First-principles data

DFT-HSE06 predicts that barium incorporated on the aluminum sublattice in CuAu-ordered AlAs2Ga (P-4m2, no. 115) (alloy with an ordered atomic arrangement) has a nearest-neighbor Ba-As distance (charge state +1) of 2.88 Å, a Ba displacement from the ideal lattice site, charge state +1 of 1.08 Å, a nearest-neighbor Ba-As distance (charge state 0) of 2.92 Å, a Ba displacement from the ideal lattice site, charge state 0 of 0.91 Å, a nearest-neighbor Ba-As distance (charge state -1) of 2.99 Å and a Ba displacement from the ideal lattice site, charge state -1 of 0.79 Å.